formula; symmetry; case; method; remark; result; measured
(001) rock salt ZrC surface; -; 9.3 Å slab; GGA-PBEsol; -; vacuum work function 4.03 eV; ZrC (Fm-3m): work function 3.8 eV
(112̄0) rhombohedral ordered LiAgCl₁.₅Br₀.₅ surface; R3m, #160; 9.5 Å slab; revPBE+D3(BJ); doubtful: it includes the strain energy of another functional's geometry; E_surf 0.77 J/m^2; -
(100) tetragonal ordered MgSn₀.₅Si₀.₅N₂ surface; I4̄, #82; 9.4 Å slab; DFT-LDA; doubtful: it includes the strain energy of another functional's geometry; E_surf 3.09 J/m^2; -
rhombohedral ZrNCl; R3̄m, #166; point defect V(Cl) (q = 0), pure-element reservoirs, 24-atom supercell; SCAN; doubtful: it includes the strain energy of another functional's geometry; energy of formation 3.94 eV; -
NbW₂S₆; -; point defect Bi(S) (next to 1 Nb and 2 W) in a sheet, 1-in-30 replacement; r2SCAN+D3(BJ); doubtful; vacuum work function 5.84 eV; -
Na8Ti3SnO12; C2; -; WC; doubtful; hole eff. mass (directional harmonic avg.) 1.448 m_e; -
La4AgAuCu2Se8; P2; -; GGA-PBEsol; -; "mean separation ⟨d⟩ between gold and its 3 closest neighbors 2.546 Å; mean separation ⟨d⟩ between silver and its 3 closest neighbors 2.549 Å"; -
MgCdZn2O4; P3m1; -; PBE+D3; -; electron effective mass 0.18 m_e; -
monoclinic Mg₂CdC₃N₆; C2/m, #12; -; PET-MAD-S 1.6 (machine-learned potential); -; compression modulus 96 GPa; -
SnSi4; Cm; neutral Sn vacancy (site 1 of 2), 30-atom cell; GGA-PBE; -; "average outward breathing displacement of the defect's nearest neighbours -0.365 Å; maximum change in position of a host atom 0.673 Å"; -
willemite-II Si₃N₄; -; point defect Nᵢ (q = 0), periodic cell with 28 atoms; HSE06@PBE; -; "theoretical widest DOS gap near the Fermi level E_F 2.150 eV; theoretical energy gap between occupied and unoccupied states 1.477 eV; net spin magnetic moment per cell 1 μB; max. atomic spin moment m_s 0.182 μB"; undoped Si3N4 (amorphous): band gap 5.0 eV (approximate value)
orthorhombic W₂C; Pbcn, #60; -; GGA-PBEsol; -; average volume per atom 12.3 Å³/atom; -
B27 TiSi; -; point defect Sb(Si), doped with 25% antimony; AM05; -; DOS within ~0.4 eV of E_F 0.525 states/eV per atom; -
(111) cubic CdF₂ surface; -; 12.7 Å slab; PET-MAD-S 1.6+D3(BJ) (machine-learned potential); -; E_surf 0.62 J/m^2; -
Mo2CuAl5; P4/mmm; neutral Al-on-Mo antisite (next to 12 Al), 32-atom cell, from the pure elements; GGA-PBE; -; energy of formation 2.03 eV; -
trigonal Pb₂SnS₂Se; P3m1, #156; point defect V(Pb) (q = 0) (next to 3 S and 3 Se), pure-element reservoirs, 24-atom supercell; RPBE; doubtful: it includes the strain energy of another functional's geometry; energy of formation 1.13 eV; -